Crystal; Space group; Case; Theory; Remark; Result
CdScInO4; Imma; -; r²SCAN; doubtful; directionally averaged hole effective mass (harmonic mean) 2.568 mₑ
Zr4N2SbS; P-6m2; -; SevenNet-0 (machine-learned potential); -; "G_H 53.61 GPa; E_Hill 142.8 GPa; elastic stiffness constant C11 201.3 GPa; elastic stiffness constant C12 101.1 GPa; elastic stiffness constant C13 113.9 GPa; elastic stiffness constant C33 219.2 GPa"
hexagonal WC; P-6m2; +3% biaxial strain in the (11-20) plane, other dimensions held; PET-MAD-S 1.6 (machine-learned potential); without LO-TO splitting; highest optical phonon frequency at Γ 548 1/cm
InGaSe2I2; Cm; -; r2SCAN+D3(BJ); -; atomic volume 34 A^3/atom